DFT results

Within DFT-r2SCAN, Al3Co4Mn (Pmmm) is found to have a shear modulus μ of 119 GPa and a modulus of elasticity of 290 GPa.
Within DFT-r2SCAN, YHfNi (P4/nmm) is found to have a shear modulus μ of 36 GPa and a modulus of elasticity of 95 GPa.
GeO2Sc2 (I4/mmm) was studied in DFT-r2SCAN, where its shear modulus μ equals 25.2 GPa and its modulus of elasticity equals 69 GPa.
Within r2SCAN+U+rVV10, Cu4Mo5O17 (P-1) is found to have a shear modulus μ of 29 GPa and a modulus of elasticity of 77 GPa.
Within r2SCAN+U, Ba3O5V (I4/mcm) is found to have a shear modulus μ of 35 GPa and a modulus of elasticity of 92 GPa.
Within DFT-r2SCAN, B2BeC2 (Pmmn) is found to have a shear modulus μ of 163 GPa and a modulus of elasticity of 386 GPa.
Fe4Ge6Mn (C2) was studied in DFT-r2SCAN, where its shear modulus μ equals 71 GPa and its modulus of elasticity equals 175 GPa.
Within DFT-r2SCAN, BCo3Sn (Pm-3m) is found to have a shear modulus μ of 97 GPa and a modulus of elasticity of 248 GPa.
Within DFT-r2SCAN, Ir5Mn3 (Cmmm) is found to have a shear modulus μ of 156 GPa and a modulus of elasticity of 388 GPa.
Within r2SCAN+rVV10, ordered PbZr0.2Ti0.8O3 (Cmm2) is found to have a shear modulus μ of 56 GPa and a modulus of elasticity of 144 GPa.
rock-salt barium monoxide was studied in r2SCAN+rVV10, where its shear modulus μ equals 38 GPa and its modulus of elasticity equals 99 GPa. Experiment gives BaO (Fm-3m) a shear modulus of 36.7 GPa.
Within DFT-r2SCAN, VO(SeO3) (P21/c) is found to have a shear modulus μ of 34 GPa and a modulus of elasticity of 85 GPa.
potassium perrhenate (P2_1/c) was studied in r2SCAN+rVV10, where its shear modulus μ equals 8 GPa and its modulus of elasticity equals 21 GPa.
Within DFT-r2SCAN, Co4Ge6Sc (I-42m) is found to have a shear modulus μ of 66 GPa and a modulus of elasticity of 171 GPa.
Within DFT-r2SCAN, Sr2AlO3F (P4/nmm) is found to have a shear modulus μ of 67 GPa and a modulus of elasticity of 168 GPa.
LaCo9Si4 (I4/mcm) was studied in DFT-r2SCAN, where its shear modulus μ equals 78 GPa and its modulus of elasticity equals 207 GPa.
Al2GaN3 (Cmc2_1) was studied in DFT-r2SCAN, where its shear modulus μ equals 126 GPa and its modulus of elasticity equals 314 GPa.
Within DFT-r2SCAN, GaAlAsP (R3m) is found to have a shear modulus μ of 50 GPa and a modulus of elasticity of 124 GPa.
Within r2SCAN+rVV10, CdCu2GeSSe3 (Cm) is found to have a shear modulus μ of 25 GPa and a modulus of elasticity of 68 GPa.
BiIn3Te2 (I4/mmm) was studied in r2SCAN+rVV10, where its shear modulus μ equals 24 GPa and its modulus of elasticity equals 62 GPa.
Within DFT-r2SCAN, BFe4Th (P6/mmm) is found to have a shear modulus μ of 81 GPa and a modulus of elasticity of 206 GPa.
Co2Hf2Ni5 (C2/m) was studied in DFT-r2SCAN, where its shear modulus μ equals 80 GPa and its modulus of elasticity equals 212 GPa.
Within r2SCAN+rVV10, CuInTeS (I212121) is found to have a shear modulus μ of 23 GPa and a modulus of elasticity of 61 GPa.
Li4Nb2Ni3O16Sn3 (Cm) was studied in r2SCAN+U, where its shear modulus μ equals 67 GPa and its modulus of elasticity equals 173 GPa.
Co7O2(AsO6)(AsO4) (Imma) was studied in r2SCAN+U, where its shear modulus μ equals 63 GPa and its modulus of elasticity equals 167 GPa.
LaNiCd (P-62m) was studied in DFT-r2SCAN, where its shear modulus μ equals 25 GPa and its modulus of elasticity equals 68 GPa.
Within r2SCAN+U, CuLi3O3 (P4_2/mnm) (spin-unpolarized) is found to have a shear modulus μ of 37.5 GPa and a modulus of elasticity of 98.3 GPa.
Ta2Cu2Be15 (R-3m) was studied in DFT-r2SCAN, where its shear modulus μ equals 147 GPa and its modulus of elasticity equals 336 GPa.
As2SeTe2 (R-3m) was studied in DFT-r2SCAN, where its shear modulus μ equals 16 GPa and its modulus of elasticity equals 40 GPa.
Within DFT-r2SCAN, B1 rubidium bromide is found to have a shear modulus μ of 7.1 GPa and a modulus of elasticity of 18 GPa. In experiments on RbBr (Fm-3m), the shear modulus is 6.5 GPa (polycrystal, 298 K) and the Young's modulus is 16.71 GPa (NaCl structure, polycrystal, 298 K, Voigt-Reuss-Hill average of single-crystal constants, from single-crystal elastic constants).
Within DFT-r2SCAN, Mg6O8Si (Fm-3m) is found to have a shear modulus μ of 121 GPa and a modulus of elasticity of 289 GPa.
Within r2SCAN+U, AcO4V (P2_1/c) is found to have a shear modulus μ of 41 GPa and a modulus of elasticity of 109 GPa.